Simulation summary

We ran r2SCAN with a full core hole on an O atom (neighbours Ga at 1.84 Å (which has 4 O), Zn at 1.88 Å (4 O), Ga at 1.93 Å (5 O)) in a-InGaZnO (In:Ga:Zn = 1:4:1) (quenched structure 4, no defects, broadening of 1 eV, energy axis shifted so the ZnO peak matches experiment) (remark: not checked against measurements; a learned potential made the glass) and found that its O K-edge XANES peak height (absolute cross section, peak 1 of 3) is 1.17 Mb, its peak absorption cross section at the oxygen K edge (2nd peak out of 3) is 1.05 Mb and its O K-edge XANES intensity at the top of peak 3 of 3 (as a cross section) is 0.44 Mb.
We ran r2SCAN with a full core hole on an O atom (neighbours In at 2.12 Å (which has 6 O), In at 2.17 Å (6 O), In at 2.20 Å (5 O), In at 2.24 Å (7 O)) in a-In-Ga-O (cation ratio In:Ga = 3:1) (quenched structure 6, no defects, broadening of 1 eV, energy axis shifted so the ZnO peak matches experiment) (remark: not checked against measurements; a learned potential made the glass) and found that its O K-edge XANES peak height (absolute cross section, peak 1 of 2) is 1.21 Mb and its peak absorption cross section at the oxygen K edge (2nd peak out of 2) is 0.94 Mb.
We ran r2SCAN with half a core hole on an O atom (neighbours Ga at 1.82 Å (which has 4 O), Ga at 1.85 Å (5 O), Zn at 1.94 Å (4 O)) in amorphous In-Ga-Zn oxide (In:Ga:Zn = 2:3:1) (defect-free, quenched sample 3, 1 eV broadening, energy scale calibrated to ZnO's measured peak) (remark: not checked against measurements; a learned potential made the glass) and found that its O K-edge XANES peak height (absolute cross section, peak 1 of 4) is 1.20 Mb, its peak absorption cross section at the oxygen K edge (2nd peak out of 4) is 1.30 Mb, its O K-edge XANES intensity at the top of peak 3 of 4 (as a cross section) is 0.42 Mb and its O K-edge NEXAFS peak height (absolute cross section, 4th of 4 peaks) is 0.45 Mb.
When an O atom (neighbours Ga at 1.82 Å (which has 4 O), Ga at 1.84 Å (4 O), Ga at 1.99 Å (5 O)) in amorphous Ga-Zn oxide (Ga:Zn = 2:1) (defect-free, quenched sample 3, 1 eV broadening, energy scale calibrated to ZnO's measured peak) is calculated with LAK with a full core hole on r2SCAN geometries (remark: not checked against measurements; a learned potential made the glass), the O K-edge XANES peak height (absolute cross section, peak 1 of 3) is 1.19 Mb, the peak absorption cross section at the oxygen K edge (2nd peak out of 3) is 1.01 Mb and the O K-edge XANES intensity at the top of peak 3 of 3 (as a cross section) is 0.56 Mb.
We ran r2SCAN with half a core hole on an O atom (neighbours Ga at 1.80 Å (which has 6 O), Ga at 1.82 Å (4 O)) in amorphous In-Ga oxide (In:Ga = 1:5) (defect-free, quenched sample 5, 1 eV broadening, energy scale calibrated to ZnO's measured peak) (remark: not checked against measurements; a learned potential made the glass) and found that its O K-edge XANES peak height (absolute cross section, peak 1 of 4) is 1.06 Mb, its peak absorption cross section at the oxygen K edge (2nd peak out of 4) is 1.10 Mb, its O K-edge XANES intensity at the top of peak 3 of 4 (as a cross section) is 0.63 Mb and its O K-edge NEXAFS peak height (absolute cross section, 4th of 4 peaks) is 0.50 Mb.
We ran LAK with a full core hole on r2SCAN geometries on an O atom (of a hydroxyl; neighbours Zn at 2.04 Å (which has 4 O), Zn at 2.07 Å (4 O), In at 2.31 Å (6 O); H at 1.005 Å; 1.01 Å from the defect) at interstitial H (charge +1; as a hydroxyl; nearest metals Zn at 2.2 Å, Zn at 2.5 Å, In at 2.7 Å, In at 2.8 Å and Zn at 2.8 Å) in a-In-Zn-O (cation ratio In:Zn = 1:3) (broadening = 1 eV, energy calibrated to expt. ZnO peak) (remark: not checked against measurements; a learned potential made the glass) and found that its O K-edge XAS cross section at the maximum of the sole peak is 1.19 Mb.
When an O atom (neighbours In at 2.11 Å (which has 5 O), In at 2.12 Å (6 O), In at 2.13 Å (4 O); 2.41 Å from the defect) at an O vacancy (charge +2; the missing O was bonded to 4 In; nearest metals In at 2.4 Å, In at 2.4 Å, In at 2.6 Å, In at 2.7 Å and In at 3.6 Å) in a-In-Zn-O (cation ratio In:Zn = 5:1) (broadening = 1 eV, energy calibrated to expt. ZnO peak) is calculated with r2SCAN with half a core hole (remark: not checked against measurements; a learned potential made the glass), the O K-edge XANES peak height (absolute cross section, peak 1 of 4) is 0.84 Mb, the peak absorption cross section at the oxygen K edge (2nd peak out of 4) is 0.95 Mb, the O K-edge XANES intensity at the top of peak 3 of 4 (as a cross section) is 0.58 Mb and the O K-edge NEXAFS peak height (absolute cross section, 4th of 4 peaks) is 0.44 Mb.
We ran LAK with a full core hole on r2SCAN geometries on an O atom (neighbours Zn at 1.88 Å (which has 4 O), Zn at 1.89 Å (4 O), Zn at 1.90 Å (5 O)) in amorphous Ga-Zn oxide (Ga:Zn = 1:2) (defect-free, quenched sample 1, 1 eV broadening, energy scale calibrated to ZnO's measured peak) (remark: not checked against measurements; a learned potential made the glass) and found that its O K-edge XANES peak height (absolute cross section, peak 1 of 3) is 1.01 Mb, its peak absorption cross section at the oxygen K edge (2nd peak out of 3) is 0.44 Mb and its O K-edge XANES intensity at the top of peak 3 of 3 (as a cross section) is 0.41 Mb.
When an O atom (of a hydroxyl; neighbours Zn at 1.93 Å (which has 5 O), In at 2.10 Å (6 O); H at 0.973 Å; 0.97 Å from the defect) at interstitial H (charge +1; as a hydroxyl; nearest metals Zn at 2.6 Å, Ga at 2.8 Å, In at 2.8 Å, In at 2.8 Å and Ga at 2.9 Å) in a-InGaZnO (In:Ga:Zn = 2:1:3) (broadening = 1 eV, energy calibrated to expt. ZnO peak) is calculated with r2SCAN with a full core hole (remark: not checked against measurements; a learned potential made the glass; includes a lasting rearrangement of the glass), the O K-edge XANES peak height (absolute cross section, peak 1 of 2) is 0.57 Mb and the peak absorption cross section at the oxygen K edge (2nd peak out of 2) is 1.34 Mb.
We ran LAK with a full core hole on r2SCAN geometries on an O atom (neighbours Zn at 2.08 Å (which has 5 O), In at 2.15 Å (6 O), In at 2.20 Å (5 O), In at 2.40 Å (5 O), In at 2.42 Å (6 O)) in amorphous In-Zn oxide (In:Zn = 2:1) (defect-free, quenched sample 5, 1 eV broadening, energy scale calibrated to ZnO's measured peak) (remark: not checked against measurements; a learned potential made the glass) and found that its O K-edge XANES peak height (absolute cross section, peak 1 of 4) is 0.81 Mb, its peak absorption cross section at the oxygen K edge (2nd peak out of 4) is 0.90 Mb, its O K-edge XANES intensity at the top of peak 3 of 4 (as a cross section) is 0.77 Mb and its O K-edge NEXAFS peak height (absolute cross section, 4th of 4 peaks) is 0.30 Mb.
When an O atom (neighbours Ga at 1.93 Å (which has 5 O), Zn at 2.00 Å (5 O), Zn at 2.01 Å (4 O), Zn at 2.06 Å (4 O)) in amorphous Ga-Zn oxide (Ga:Zn = 1:1) (defect-free, quenched sample 2, 1 eV broadening, energy scale calibrated to ZnO's measured peak) is calculated with LAK with a full core hole on r2SCAN geometries (remark: not checked against measurements; a learned potential made the glass), the O K-edge XANES peak height (absolute cross section, peak 1 of 3) is 0.91 Mb, the peak absorption cross section at the oxygen K edge (2nd peak out of 3) is 1.01 Mb and the O K-edge XANES intensity at the top of peak 3 of 3 (as a cross section) is 0.50 Mb.
We ran r2SCAN with a full core hole on an O atom (neighbours Ga at 1.83 Å (which has 4 O), Ga at 1.92 Å (4 O), Ga at 1.98 Å (5 O); 1.82 Å from the defect) at an O vacancy (charge +2; the missing O was bonded to 3 Ga; nearest metals Ga at 2.0 Å, Ga at 2.2 Å, Ga at 2.6 Å, Ga at 3.1 Å and Ga at 3.4 Å) in a-Ga₂O₃ (broadening = 1 eV, energy calibrated to expt. ZnO peak) (remark: not checked against measurements; a learned potential made the glass) and found that its O K-edge XANES peak height (absolute cross section, peak 1 of 3) is 1.19 Mb, its peak absorption cross section at the oxygen K edge (2nd peak out of 3) is 0.83 Mb and its O K-edge XANES intensity at the top of peak 3 of 3 (as a cross section) is 0.42 Mb.